DFT results

| Crystal | Theory | Remark | VBM of the film relative to the substrate [eV] | CBM of the film relative to the substrate [eV] |
|---|---|---|---|---|
| F-43m GaAs(110) on F-43m BN(110), fit 2 | r²SCAN+rVV10 with HSE06 band edges | - | 2.63 | -1.86 |
| P-4m2 CdZnTe₂(100) [zincblende (110)] with a P6₃mc cadmium sulfide (10-10) overlayer | r²SCAN+rVV10 with HSE06 band edges | - | -1.06 | -0.396 |
| Fm-3m rubidium hexachlorotellurate (100) with a Fm-3m strontium oxide (100) overlayer | r²SCAN+rVV10 with HSE06 band edges | - | 0.551 | 2.25 |
| P-3m1 erbium oxyselenide (0001) with a Fm-3m cesium hexafluorogermanate (111) overlayer | r²SCAN+rVV10 with HSE06 band edges | 4f levels left out | -5.97 | -0.148 |
| P-3m1 lanthanum oxide (0001) with a Pm-3m strontium titanate (100) overlayer | r²SCAN+rVV10 with HSE06 band edges | - | -0.280 | -2.22 |
| P-3m1 AgScSe₂(0001) with a F-43m zinc sulfide (111)A overlayer, fit 2 | r²SCAN+rVV10 with HSE06 band edges | - | -0.863 | 1.19 |
| Pm-3m BaZrO3(110) on Imma SiB3(010) | r²SCAN+rVV10 with HSE06 band edges | - | -2.27 | 0.221 |
| Pm-3m KTaO3(110) on R-3m KHoS2(10-14) | r²SCAN+rVV10 with HSE06 band edges | 4f levels left out | -3.10 | -2.85 |
| F-43m indium phosphide (110) with a Pm-3m barium stannate (110) overlayer | r²SCAN+rVV10 with HSE06 band edges | - | -2.85 | -1.65 |
| I4₁/amd tantalum borate (100) with a P-3m1 hafnium disulfide (0001) overlayer | r²SCAN+rVV10 with HSE06 band edges | - | 2.17 | -1.27 |
| I41/a SrWO4(101) on C2/c LaNbO4(110) | r²SCAN+rVV10 with HSE06 band edges | - | -0.416 | 0.272 |
| Fm-3m BaF2(111) on R-3m RbPrSe2(0001) | r²SCAN+rVV10 with HSE06 band edges | 4f levels left out | -5.57 | 0.755 |
| Pbam calcium orthostannate (010) with a F-43m indium phosphide (110) overlayer | r²SCAN+rVV10 with HSE06 band edges | - | 2.09 | -1.00 |
| Cmcm YBO3(100) on I-42d CuInSe2(101) | r²SCAN+rVV10 with HSE06 band edges | - | -3.15 | 3.23 |
| Fm-3m cesium hexachlorostannate (100) with a Fm-3m cesium hexachloroplumbate(IV) (100) overlayer, fit 3 | r²SCAN+rVV10 with HSE06 band edges | - | -0.0972 | -1.59 |
| P2/c zinc tungstate (110) with a Fm-3m hafnium oxide (110) overlayer | r²SCAN+rVV10 with HSE06 band edges | - | 0.804 | 1.89 |
| Fm-3m zirconia(111) with a P-3m1 SrZn₂As₂(0001) overlayer | r²SCAN+rVV10 with HSE06 band edges | - | 4.02 | 0.115 |
| C2/c bismuth dioxide (100) with a Fd-3m magnesium aluminate (111) overlayer | r²SCAN+rVV10 with HSE06 band edges | - | -0.616 | 4.34 |
| F-43m gallium arsenide (100) with a Fd-3m zinc gallate (100) overlayer, fit 2 | r²SCAN+rVV10 with HSE06 band edges | - | -3.19 | -0.0811 |
| P42/mnm SnO2(101) on P21 Te2O5(10-1), fit 4 | r²SCAN+rVV10 with HSE06 band edges | - | -0.355 | -0.837 |
| Ibam Na₃AgO₂(001) with a Fm-3m sodium chloride (100) overlayer | r²SCAN+rVV10 with HSE06 band edges | - | -2.92 | 1.47 |
| Fm-3m Li3Sb(111) on Fm-3m K2S(111) | r²SCAN+rVV10 with HSE06 band edges | - | 2.76 | 0.429 |
| P42/mnm GeO2(100) on I-42d AgAlTe2(110) | r²SCAN+rVV10 with HSE06 band edges | - | -3.12 | -1.33 |
| F-43m silicon carbide (110) with a P6₃/mmc lanthanum fluoride selenide (10-12) overlayer | r²SCAN+rVV10 with HSE06 band edges | - | -0.253 | -0.0294 |
| P2/c indium tantalate (010) with a R-3c gallium fluoride (01-12) overlayer | r²SCAN+rVV10 with HSE06 band edges | - | -2.62 | -0.216 |
| P6₃mc indium nitride (11-20) with a P6₃/mmc InGaO₃(11-20) overlayer | r²SCAN+rVV10 with HSE06 band edges | - | -1.38 | 1.23 |
| R-3 zinc hexafluorostannate (11-20) with a P4₂/mnm magnesium fluoride (100) overlayer | r²SCAN+rVV10 with HSE06 band edges | - | 0.0522 | 3.36 |
| Imma zinc orthostannate (100) [spinel (110)] with a Pm-3m rubidium calcium fluoride (110) overlayer, fit 2 | r²SCAN+rVV10 with HSE06 band edges | - | -3.40 | 2.50 |
| Fm-3m hafnium oxide (110) with a P4₂/mnm magnesium bismuthate (101) overlayer | r²SCAN+rVV10 with HSE06 band edges | - | -0.791 | -5.15 |
| I-42d CuBS₂(103) with a P6₃/mmc boron nitride (0001) overlayer | r²SCAN+rVV10 with HSE06 band edges | - | -1.51 | 1.27 |
| F-43m CuI(100) on Pm-3m TlCl(100), fit 2 | r²SCAN+rVV10 with HSE06 band edges | - | -0.636 | -0.346 |
| P-3m1 hafnium disulfide (0001) with a Fm-3m barium fluoride (111) overlayer | r²SCAN+rVV10 with HSE06 band edges | - | -2.31 | 4.68 |